Simulation summary

When Bi2SbSe5 (C2/m, monoclinic) is calculated with r²SCAN+rVV10, the atomic volume is 30 Å3/atom.
We ran HSE06 hybrid DFT on Ni2InAlO5 (C2/m, monoclinic) and found that its formation energy is -2.0 eV/atom.
When Bi2NiS5 (C2/m) is calculated with r²SCAN+rVV10, the largest local moment is 1.35 μB, the Js is 0.00 T and the energy of the lowest non-ferromagnetic order relative to the ferromagnetic state is -25 meV per magnetic atom.
When Ni6Pd8In (P-3) is calculated with r2SCAN meta-GGA, the crystal density is 10.73 g/cm3, the formation energy ΔEcp relative to the most competing phases is 50 meV/atom, the cohesive energy is 4.30 eV/atom and the electronic density of states at the Fermi level N(EF) is 0.88 per eV per atom.
When P2Se3 (P21/c, monoclinic) is calculated with r²SCAN+rVV10, the modulus of rigidity is 12 GPa and the Young's modulus (Y) is 31 GPa.
We ran r²SCAN+rVV10 on Pt2ZrSe4 (P21/m, monoclinic) and found that its net magnetization is 0.0 Bohr magnetons per atom.
When ordered Sr0.25Ca0.75MnO3 (Pmc21, orthorhombic) is calculated with r2SCAN meta-GGA, the crystal density is 4.93 g/cm3, the formation energy ΔEcp relative to the most competing phases is 22 meV/atom and the cohesive energy is 5.36 eV/atom.
When KMn3CuAs3 (P4/nmm, tetragonal) is calculated with r2SCAN meta-GGA, the atomic volume is 21 Å3/atom.
We ran r²SCAN+U on Y3NiO6 (R-3, rhombohedral) and found that its atomic volume is 13 Å3/atom.
We ran r2SCAN meta-GGA on the (121) surface of Mn2FeO3 (Ibam) and found that its surface energy γ is 0.9 J/m².
We ran r2SCAN meta-GGA on Sr3LaScN4 (P21/c, monoclinic) and found that its calculated lowest direct bandgap is 1.19 eV.
We ran r²SCAN+rVV10 on Zr2S5 (C2/m, monoclinic) and found that its net magnetization is 0.0 Bohr magnetons per atom.
We ran r2SCAN meta-GGA on PtAl4Ge (I41/amd, tetragonal) (spin-unpolarized) and found that its formation energy is -0.5 eV/atom.
We ran r2SCAN meta-GGA on Cd3AsI3 (R3m, rhombohedral) and found that its compression modulus is 18 GPa.
When ordered Ba0.5Sr0.5TiO3 (P4/mmm, tetragonal) is calculated with B3LYP, the formation energy is -3.4 eV/atom.
We ran r²SCAN+U+rVV10 on Mn(O2)(SO4)·4H2O (C2/c, monoclinic) and found that its net magnetization is 0.0 Bohr magnetons per atom.